Simulation summary

ωB97X-D3(BJ) predicts that the gas-phase reaction NbBr5 + HI → NbBr4I + HBr has a ΔrS(298 K, 1 bar) of 7.4 J/(mol K) and a ZPE contribution to the enthalpy of reaction of 1.3 kJ/mol.
LAK on r2SCAN geometries predicts that an O atom (bonded to 1 Ga and 3 Zn; 3.19 Å from the defect) at an O vacancy (charge 0; the missing O was bonded to 1 Ga and 2 Zn; nearest metals Zn at 1.5 Å, Ga at 1.6 Å, Zn at 1.8 Å, Zn at 3.4 Å and In at 3.6 Å) in non-crystalline In–Ga–Zn oxide with [In]:[Ga]:[Zn] = 1:1:4 (remark: such values missed their lab check; a learned potential made the glass) has a NQCC C_Q for ¹⁷O of 2.26 MHz.
ωB97M-V/SMD//B3LYP-D4 gives Ga–O scission by H3PO4(aq) in a cluster model of In, Ga, Zn or Sn oxide such as IGZO or ITO (Ga(OH)2(H2O)–OIn(OH)2(H2O)) (3 further explicit waters, etchant at 1 mol/L, a path on which the metal first binds the new group) (remark: this method missed its lab check; the change with temperature is unreliable; the metal has fewer neighbors than in many solids, so may react far more easily than its film; the metal may hold too few waters; ωB97M-V's barriers on metals are below measured ones; forms with a further bridge, which can be much lower, were left out) a free energy of activation ΔG_act (80 °C, max. rise from reactants or any prior minimum) of 48.6 kJ/mol, a log10 of the reaction rate per bond in 1/s from the Eyring equation at 80 °C with 1 M etchant of 5.7, a free energy of activation ΔG_act (160 °C, max. rise from reactants or any prior minimum) of 49.7 kJ/mol and a log10 of the reaction rate per bond in 1/s from the Eyring equation at 160 °C with 1 M etchant of 7.0.
DD-r2SCAN predicts that a substitutional vanadium impurity in cubic diamond (C) (in its lowest form at each charge) has a relaxation volume in charge state +1 with the Fermi level at the valence band maximum of 9.6 Å^3, an Ω_rel for q = +1 with EF at the conduction-band minimum of 10.4 Å^3, a dΔE_f/dε for (001) in-plane biaxial strain (positive in tension), q = +1, εF = 0 at the VBM of -501 meV/%, a strain sensitivity of the defect formation energy under [110] uniaxial tensile stress, signed minimum over orientations (q = +1, Fermi level at VBM) of -345 meV/% and a strain coefficient of the formation energy (tension positive) for uniaxial loading along [110] with free lateral relaxation, most positive over orientations, charge +1, Fermi level at EV of -151 meV/%.
r2SCAN+rVV10 predicts that the reaction Hf(OtBu)4 → Hf(OtBu)3* + OtBu* (Hf(OtBu)4 = tetrakis(tert-butoxo)hafnium) at a full inhibitor layer of aniline (bound by aniline → C6H6N* + ½ H2; 1.9 per nm²) on clean Ru(0001) surface (1.57 nm² cell) (remark: not checked against measurements) has a transition-state energy relative to the separated reactants of -0.66 eV, an activation energy from the adsorbed state of 0.66 eV, an inhibitor-induced shift in transition-state energy (inhibited minus uninhibited surface, each at its best site) of 1.78 eV and a ΔEr for forming the adsorbed products from the non-interacting reactants of -0.98 eV.
r2SCAN with HSE06 band edges predicts that an Er-on-Ga substitution in CuAu-ordered Ga0.5Al0.5As (an ordered alloy, with the pure elements as reservoirs) (remark: the guest's 4f shell is frozen; not checked against measurements) has a midgap formation energy of -0.61 eV and a preferred defect charge q with the electron chemical potential at mid-gap of 0.00 e.
ωB97M-V//ωB97X-D3(BJ) gives dissociative electron capture by gaseous RuO2I to give RuO2⁻ and atomic iodine (remark: not checked against measurements; unsure, as CCSD(T) disagrees) a thermochemical reaction threshold ΔE(0 K) of -0.38 eV.
LDA on r2SCAN+rVV10 geometries gives a free-standing (110) slab of cubic (Fm-3m) HfO2 with 8 cation layers (with 3 H2O taken up on each face per 36 Å² cell) (remark: the same calculation in r2SCAN+rVV10 missed its lab check; the film left that phase as it relaxed, and what it became depends on the search; rough, as the bare film leaves this phase) an energy of adsorption on the initially bare film, per H2O (negative when energetically favoured) of -1.921 eV.